formula & space group & theory & remark & result \\
\hline
Cd$_2$Hg$_3$Zn$_3$Se$_8$ & P3m1, trigonal & optPBE-vdW & - & ΔH$_f$ -0.43 eV atom⁻¹ \\
BaFCl & P4/nmm, tetragonal & GGA-PBEsol & without LO-TO splitting & highest phonon wavenumber at q = 0 (without LO–TO splitting) 283 cm-1 \\